DFT results

Fm-3m Pt(111) on Im-3m V(111) by r²SCAN+rVV10 → work of separation 5.79 J/m², shortest distance across 2.46 Å, contact potential 1.97 eV
P-4m2 InGaSb2(100) [zincblende (110)] on I-42d ZnSnP2(110) by r²SCAN+rVV10 → work of separation 0.988 J/m², shortest distance across 2.27 Å, interface dipole -0.460 eV
LiI (110) (Fm$\bar{3}$m) covered by Cu$_{2}$SiS$_{3}$ (010) (Cc) by r²SCAN+rVV10 → work of separation 0.362 J/m², shortest distance across 2.39 Å, interface dipole 1.12 eV
Bi (0001) on a rutile-structured ZnF$_{2}$ (110) substrate by r²SCAN+rVV10 (remark: this method failed a lab check: a work of adhesion's change between two substrates) → work of separation 0.340 J/m², work of adhesion (at most twice the metal's surface energy) 0.340 J/m², contact angle 84.6 degrees
Rb$_{2}$PtS$_{2}$ (011) (Immm) covered by HfO$_{2}$ (101) (P4$_{2}$/nmc) by r²SCAN+rVV10 → work of separation 0.688 J/m², shortest distance across 2.70 Å, interface dipole 2.53 eV
NdRhO$_{3}$ (100) (Pnma) covered by IrO$_{2}$ (100) (P4$_{2}$/mnm) by r²SCAN+rVV10 (remark: this method failed a lab check: work of separation) → work of separation 3.44 J/m²
Ag$_{3}$Sn (001) (Pmmn) covered by La$_{2}$BiO$_{2}$ (101) (I4/mmm), lattice match 2 by r²SCAN+rVV10 → work of separation 1.02 J/m², shortest distance across 2.22 Å, contact potential -1.96 eV
GaAs (110) (F$\bar{4}$3m) covered by ZnSiAs$_{2}$ (110) (I$\bar{4}$2d) by r²SCAN+rVV10 → work of separation 1.71 J/m², shortest distance across 2.39 Å, interface dipole 0.104 eV
LaTe (100) (Fm$\bar{3}$m) covered by Ir (111) (Fm$\bar{3}$m) by r²SCAN+rVV10 → work of separation 2.61 J/m², shortest distance across 2.72 Å, contact potential 2.83 eV
Ibam Ba2ZnAs2(010) on P42/mnm SnO2(110) by r²SCAN+rVV10 → work of separation 1.37 J/m², shortest distance across 2.80 Å, interface dipole -2.81 eV
AgInTe$_{2}$ (110) (I$\bar{4}$2d) covered by ScAlN$_{2}$ (100) (Pmc2$_{1}$) [wurtzite (11-20)] by r²SCAN+rVV10 → work of separation 0.735 J/m², shortest distance across 2.13 Å, interface dipole -1.99 eV
P63mc InN(11-20) on P63/mmc MoS2(0001) by r²SCAN+rVV10 → work of separation 0.472 J/m², shortest distance across 2.87 Å, interface dipole 0.276 eV
P-6m2 WC(10-11) on Pnnm Zr2Se(010) by r²SCAN+rVV10 → work of separation 3.35 J/m², shortest distance across 2.33 Å, contact potential 0.462 eV
R3m NiS(10-11) on R-3 ZnPtF6(11-20), fit 2 by r²SCAN+rVV10 (remark: this method failed a lab check: work of separation) → work of separation 0.677 J/m²
Ir$_{4}$Si$_{5}$ (001) (P2$_{1}$/m) covered by Ni$_{2}$Ge (100) (Pnma) by r²SCAN+rVV10 → work of separation 3.07 J/m², shortest distance across 2.21 Å, contact potential 0.400 eV
TiN (100) (Fm$\bar{3}$m) covered by Ti$_{2}$O (0001) (P$\bar{3}$m1) by r²SCAN+rVV10 → work of separation 3.07 J/m², shortest distance across 2.04 Å, contact potential 1.88 eV
hexagonal Mg(10-11) on top of rhombohedral BaSnF6(01-12) by r²SCAN+rVV10 (remark: this method failed a lab check: work of separation) → work of separation 2.05 J/m²
ZnAl$_{2}$S$_{4}$ (111) (Fd$\bar{3}$m) covered by InN (0001)A (P6$_{3}$mc) by r²SCAN+rVV10 → work of separation 3.20 J/m², shortest distance across 1.90 Å
CaSnO$_{3}$ (0001) (R$\bar{3}$) covered by Ir (111) (Fm$\bar{3}$m) by r²SCAN+rVV10 (remark: this method failed a lab check: work of separation) → work of separation 0.668 J/m²
Ir$_{4}$Si$_{5}$ (100) (P2$_{1}$/m) covered by TiAl$_{3}$ (101) (I4/mmm) by r²SCAN+rVV10 → work of separation 3.99 J/m², shortest distance across 2.39 Å, contact potential -0.190 eV
KO (111) (Cmce) covered by SnS$_{2}$ (0001) (P$\bar{3}$m1) by r²SCAN+rVV10 → work of separation 0.443 J/m², shortest distance across 3.11 Å, interface dipole 3.13 eV
WS$_{2}$ (0001) (P6$_{3}$/mmc) covered by AlInAs$_{2}$ (112) (P$\bar{4}$m2) [zincblende (110)] by r²SCAN+rVV10 → work of separation 0.244 J/m², shortest distance across 3.29 Å, interface dipole -0.0252 eV
Nb$_{5}$Si$_{3}$ (100) (I4/mcm) covered by In (110) (I4/mmm), lattice match 2 by r²SCAN+rVV10 → work of separation 2.67 J/m², shortest distance across 2.72 Å, contact potential 0.0776 eV
NbRh$_{3}$ (100) (Pm$\bar{3}$m) covered by YSi$_{2}$ (001) (I4$_{1}$/amd) by r²SCAN+rVV10 → work of separation 6.02 J/m², shortest distance across 2.31 Å, contact potential -0.114 eV